Calculated properties

At the HSEsol level, the (11-20) facet of Al₅P₃As₂ [R3m, no. 160] (t_film = 7.9 Å) shows an ionisation energy of 6.08 eV.